DFT results

the reactant complex of the gas-phase protolysis NbCl5 + (CH3)2NNH2 → Nb(CH3N(CH3)NH)Cl4 + HCl, singlet by PW6B95-D3(BJ)//ωB97X-D3(BJ) (remark: not checked against measurements) => H_rel (298 K, separated reactants as zero) -103.3 kJ mol⁻¹
a single Ir adatom on bare TiC(100) by transition-state theory on r2SCAN+rVV10 (remark: this method missed its lab check on barriers) => hopping rate per path in the easiest direction at 25 °C 2.4e+06 s⁻¹, hopping rate per path in the easiest direction at 100 °C 4.1e+07 s⁻¹, hopping rate per path in the easiest direction at 250 °C 1e+09 s⁻¹, hopping rate per path in the easiest direction at 400 °C 6.3e+09 s⁻¹
InGaZnO4 (amorphous, low density, 4.75 g/cm³), In atom (bonded to 6 O at 2.11 to 2.30 Å), pristine structure from quench run 2 by HSE06 on r2SCAN geometries (remark: such values missed their lab check, which had only other elements; a learned potential made the glass) => ¹¹⁵In nuclear quadrupole coupling constant (C_Q) 221 MHz
α-cristobalite SiO2(101) surface with 2.4 trimethylsiloxy groups/nm² and 2.4 OH/nm², etch step (*O)Si(CH3)3 + HI(g) → (*O)SiI(CH3)2 + CH4(g) (HI replacing CH3), periodic surface cell, 1.63 nm² in area by transition-state theory on rev-vdW-DF2//r2SCAN+rVV10 (remark: r2SCAN+rVV10 missed its lab check on barriers) => common logarithm of the reaction frequency per free site in s⁻¹ at 25 °C, gas supplied at 1 Torr -20.2, common logarithm of the reaction frequency per free site in s⁻¹ at 250 °C, gas supplied at 1 Torr -10.8, common logarithm of the reaction frequency per free site in s⁻¹ at 600 °C, gas supplied at 1 Torr -5.7, common logarithm of the elementary-step rate constant in s⁻¹ at 25 °C, referenced to the adsorbed state -12.7
pristine (100) surface of TiN, reaction MoOF4 → MoOF3* + F* at a full inhibitor layer of aniline (bound by aniline → C6H6N* + ½ H2; 4.5 per nm²), 1.78 nm² of surface per supercell by rev-vdW-DF2//r2SCAN+rVV10 (remark: not checked against measurements; the inhibitors move aside, over an unknown barrier; the top may be a constrained point on the way into the layer) => E_TS relative to the separated reactants 0.69 eV, change in transition-state energy on inhibition, inhibited minus uninhibited, most favourable site on each surface 3.94 eV
an isolated pair of neutral B and Ni atoms, lowest electronic state found, the interaction energy over the bare nuclei's repulsion by scalar-relativistic r2SCAN (remark: not checked against measurements) => screening function of the repulsive pair potential at 0.8 Å 0.0185, screening function of the repulsive pair potential at 0.9 Å 0.0112, screening function of the repulsive pair potential at 1 Å 0.00652, screening function of the repulsive pair potential at 1.1 Å 0.00331, screening function of the repulsive pair potential at 1.2 Å 0.00103, screening function of the repulsive pair potential at 1.3 Å -0.000596
η2-AlCu by RPBE + Boltzmann transport (remark: the same calculation in r2SCAN missed its lab check) => phonon-limited resistivity at 673 K, xx component, along a 16.2 μΩ cm, ρ_yy at 673 K (phonon-limited, along b) 11.1 μΩ cm, phonon-limited resistivity at 673 K, zz component 13.4 μΩ cm, phonon-limited resistivity at 673 K, xz component 1.81 μΩ cm, ρ_ph,avg at 673 K (average over directions) 13.1 μΩ cm
CoCl on Co/Si-terminated CoSi2(110) by rev-vdW-DF2 (remark: this method missed its lab check) => reaction energy of formation from solid cobalt, gaseous HCl and gaseous H2 -1.77 eV